Calculated properties

Crystal, Case, Theory, Remark, "Estimated residual outward kinetic energy of Si after escape, for a recoil energy of 16.5 eV [eV]"
"Si(111), with one CH3 on each top Si atom", "recoil ejection of Si from the surface, kick along the outward normal to the Si atom, which has 4 Si-Si bonds to the surface and lies 3.09 Å below the highest atom, 1.15 nm² cell at 0 K", r2SCAN molecular dynamics, not checked against measurements, 0.13